Formula & Case & Theory & Remark & Result \\
\hline
the aqueous reaction H3PO4 + Si(OH)(SiH3)3 → Si(OH)(SiH3)2(OP(O)(OH)2) + SiH4 & undissociated molecules at 1 mol/L in pure water, no explicit solvent & DLPNO-CCSD(T)/CBS//B3LYP-D4 plus ωB97M-V/SMD solvation & checked against only a few measurements & Gibbs free energy of reaction at 25 °C -91.7 kJ mol⁻¹ \\
transformation of HF plus SiH$_2$(OH)(SiH$_3$) into SiH$_2$F(OH) plus SiH$_4$ under aqueous conditions & undissociated molecules at 1 mol/L in pure water, no explicit solvent & DLPNO-CCSD(T)/CBS//B3LYP-D4 plus ωB97M-V/SMD solvation & checked against only a few measurements; the continuum hydrates HF too weakly & Gibbs free energy of reaction at 25 °C -148.4 kJ mol⁻¹ \\
aqueous reaction HF + H11N7Si4 (SMILES N[Si]12N[SiH]3N[SiH](N[SiH](N3)N1)N2) → H12FN7Si4 (SMILES N[SiH]1N[SiH]2N[SiH](N1)N[Si](N)(F)N2) & undissociated molecules at 1 mol/L in pure water, no explicit solvent & r2SCAN-D4/SMD//B3LYP-D4 & checked against only a few measurements; the continuum hydrates HF too weakly & Gibbs free energy of reaction at 25 °C -141.2 kJ mol⁻¹ \\
transformation of HF plus Si(OH)(GeH$_3$)$_3$ into SiF(OH)(GeH$_3$)$_2$ plus GeH$_4$ under aqueous conditions & undissociated molecules at 1 mol/L in pure water, no explicit solvent & ωB97M-V/SMD//B3LYP-D4 & checked against only a few measurements; the continuum hydrates HF too weakly & Gibbs free energy of reaction at 25 °C -120.1 kJ mol⁻¹; electronic energy difference ΔE$_{el}$ (products minus reactants) -111.7 kJ mol⁻¹ \\
transformation of SiF$_3$(SnH$_3$) plus H$_2$O into SiF$_3$(OH) plus SnH$_4$ under aqueous conditions & undissociated molecules at 1 mol/L in pure water, no explicit solvent & LC-ωPBE-D3(BJ)/SMD//B3LYP-D4 & checked against only a few measurements & Gibbs free energy of reaction at 25 °C -88.4 kJ mol⁻¹ \\
the aqueous reaction H2O2 + H16OSi10 (SMILES O[SiH]1[SiH]2[SiH2][SiH]3[SiH2][SiH]([SiH2]2)[SiH2][SiH]1[SiH2]3) → H2O + H16O2Si10 (SMILES O[Si]1(O)[SiH]2[SiH2][SiH]3[SiH2][SiH]([SiH2]2)[SiH2][SiH]1[SiH2]3) & undissociated molecules at 1 mol/L in pure water, no explicit solvent & ωB97M-V/SMD//B3LYP-D4 & checked against only a few measurements & Gibbs free energy of reaction at 25 °C -432.5 kJ mol⁻¹; electronic energy difference ΔE$_{el}$ (products minus reactants) -449.6 kJ mol⁻¹ \\
transformation of CH$_3$C(O)OOH plus SiH(OH)(SiH$_3$)(OSiH$_3$) into CH$_3$COOH plus Si(OH)$_2$(SiH$_3$)(OSiH$_3$) under aqueous conditions & undissociated molecules at 1 mol/L in pure water, no explicit solvent & ωB97M-V/SMD//B3LYP-D4 & checked against only a few measurements & Gibbs free energy of reaction at 25 °C -453.1 kJ mol⁻¹; electronic energy difference ΔE$_{el}$ (products minus reactants) -460.3 kJ mol⁻¹ \\
transformation of HOCl plus SiH$_2$(SiH$_3$)$_2$ into HCl plus SiH$_2$(SiH$_3$)(OSiH$_3$) under aqueous conditions & undissociated molecules at 1 mol/L in pure water, no explicit solvent & r2SCAN-D4/SMD//B3LYP-D4 & checked against only a few measurements & Gibbs free energy of reaction at 25 °C -394.8 kJ mol⁻¹ \\
transformation of HF plus GeH$_2$(GeH$_3$)$_2$ into GeH$_2$F(GeH$_3$) plus GeH$_4$ under aqueous conditions & undissociated molecules at 1 mol/L in pure water, no explicit solvent & PBE0-D3(BJ)/SMD//B3LYP-D4 & checked against only a few measurements; the continuum hydrates HF too weakly & Gibbs free energy of reaction at 25 °C -11.1 kJ mol⁻¹ \\
the aqueous reaction CH3C(O)OOH + H8Si4 (SMILES [SiH2]1[SiH2][SiH2][SiH2]1) → CH3COOH + H8OSi4 (SMILES O1[SiH2][SiH2][SiH2][SiH2]1) & undissociated molecules at 1 mol/L in pure water, no explicit solvent & r2SCAN-D4/SMD//B3LYP-D4 & checked against only a few measurements & Gibbs free energy of reaction at 25 °C -501.0 kJ mol⁻¹ \\
transformation of SiF(NH$_2$)$_2$(NHSiH$_3$) plus H$_2$O$_2$ into SiH$_3$(NH$_2$) plus SiF(NH$_2$)$_2$(OOH) under aqueous conditions & undissociated molecules at 1 mol/L in pure water, no explicit solvent & ωB97M-V/C-PCM//B3LYP-D4 & checked against only a few measurements & Gibbs free energy of reaction at 25 °C -21.9 kJ mol⁻¹ \\
transformation of H$_2$O$_2$ plus GeH(GeH$_3$)$_2$(SiH$_3$) into H$_2$O plus GeH(GeH$_3$)$_2$(OSiH$_3$) under aqueous conditions & undissociated molecules at 1 mol/L in pure water, no explicit solvent & ωB97M-V/SMD//B3LYP-D4 & checked against only a few measurements & Gibbs free energy of reaction at 25 °C -414.8 kJ mol⁻¹; electronic energy difference ΔE$_{el}$ (products minus reactants) -428.8 kJ mol⁻¹ \\
transformation of H$_2$O plus SiH$_2$(OH)(SiH$_2$F) into SiH$_3$F plus SiH$_2$(OH)$_2$ under aqueous conditions & undissociated molecules at 1 mol/L in pure water, no explicit solvent & DLPNO-CCSD(T)/CBS//B3LYP-D4 plus ωB97M-V/SMD solvation & checked against only a few measurements & Gibbs free energy of reaction at 25 °C -123.9 kJ mol⁻¹ \\
transformation of S(O)$_2$(OH)(OOH) plus Si(OH)$_2$(SiH$_3$)$_2$ into H$_2$SO$_4$ plus Si(OH)$_2$(SiH$_3$)(OSiH$_3$) under aqueous conditions & undissociated molecules at 1 mol/L in pure water, no explicit solvent & ωB97M-V/C-PCM//B3LYP-D4 & checked against only a few measurements & Gibbs free energy of reaction at 25 °C -569.9 kJ mol⁻¹ \\
reaction of Si(OH)$_3$(CH$_3$) with H$_3$PO$_4$ in aqueous solution to form CH$_4$ and Si(OH)$_3$(OP(O)(OH)$_2$) & undissociated molecules at 1 mol/L in pure water, no explicit solvent & r2SCAN-D4/SMD//B3LYP-D4 & checked against only a few measurements & Gibbs free energy of reaction at 25 °C -95.3 kJ mol⁻¹ \\
aqueous reaction CH3COOH + In(OH)2(AsH2)(H2O) → In(OH)2(OC(O)(CH3))(H2O) + AsH3 & undissociated molecules at 1 mol/L in pure water, no explicit solvent & DLPNO-CCSD(T)/CBS//B3LYP-D4 plus ωB97M-V/SMD solvation & checked against only a few measurements & Gibbs free energy of reaction at 25 °C 19.3 kJ mol⁻¹ \\
the aqueous reaction H2O + Si(OH)(OSiH3)3 → SiH3(OH) + Si(OH)2(OSiH3)2 & undissociated molecules at 1 mol/L in pure water, no explicit solvent & DLPNO-CCSD(T)/CBS//B3LYP-D4 plus ωB97M-V/SMD solvation & checked against only a few measurements & Gibbs free energy of reaction at 25 °C 6.0 kJ mol⁻¹ \\
transformation of H$_2$O plus GeF(GeH$_3$)$_3$ into GeH$_4$ plus GeF(OH)(GeH$_3$)$_2$ under aqueous conditions & undissociated molecules at 1 mol/L in pure water, no explicit solvent & DLPNO-CCSD(T)/CBS//B3LYP-D4 plus ωB97M-V/SMD solvation & checked against only a few measurements & Gibbs free energy of reaction at 25 °C -6.3 kJ mol⁻¹ \\
the aqueous reaction H2O + Ga(OH)2(NHGa(OH)2(H2O))(H2O) → Ga(OH)2(NH2)(H2O) + Ga(OH)3(H2O) & undissociated molecules at 1 mol/L in pure water, no explicit solvent & PBE0-D3(BJ)/SMD//B3LYP-D4 & checked against only a few measurements & Gibbs free energy of reaction at 25 °C -6.6 kJ mol⁻¹ \\
transformation of H$_2$O$_2$ plus GeCl(OH)$_2$(OGeH$_3$) into GeCl(OH)$_2$(OOH) plus GeH$_3$(OH) under aqueous conditions & undissociated molecules at 1 mol/L in pure water, no explicit solvent & LC-ωPBE-D3(BJ)/SMD//B3LYP-D4 & checked against only a few measurements & Gibbs free energy of reaction at 25 °C 25.8 kJ mol⁻¹ \\
the aqueous reaction HF + Si(OH)3(SiH2OH) → SiH2F(OH) + SiH(OH)3 & undissociated molecules at 1 mol/L in pure water, no explicit solvent & DLPNO-CCSD(T)/CBS//B3LYP-D4 plus ωB97M-V/SMD solvation & checked against only a few measurements; the continuum hydrates HF too weakly & Gibbs free energy of reaction at 25 °C -165.5 kJ mol⁻¹ \\
forward reaction of the aqueous equilibrium Si(NH₂)₃(NHSi(OH)₃) + H₂O ⇌ Si(OH)(NH₂)₃ + Si(OH)₃(NH₂) & undissociated molecules at 1 mol/L in pure water, no explicit solvent & DLPNO-CCSD(T)/CBS//B3LYP-D4 plus ωB97M-V/SMD solvation & checked against only a few measurements & Gibbs free energy of reaction at 25 °C -38.3 kJ mol⁻¹ \\
aqueous process yielding Si(OH)$_3$(OP(O)(OH)$_2$) + SiH$_4$ from H$_3$PO$_4$ + Si(OH)$_3$(SiH$_3$) & undissociated molecules at 1 mol/L in pure water, no explicit solvent & LC-ωPBE-D3(BJ)/SMD//B3LYP-D4 & checked against only a few measurements & Gibbs free energy of reaction at 25 °C -110.3 kJ mol⁻¹ \\
transformation of HF plus SiF$_2$(OH)(CH$_2$SiH$_3$) into SiH$_3$(CH$_3$) plus SiF$_3$(OH) under aqueous conditions & undissociated molecules at 1 mol/L in pure water, no explicit solvent & DLPNO-CCSD(T)/CBS//B3LYP-D4 plus ωB97M-V/SMD solvation & checked against only a few measurements; the continuum hydrates HF too weakly & Gibbs free energy of reaction at 25 °C -113.0 kJ mol⁻¹ \\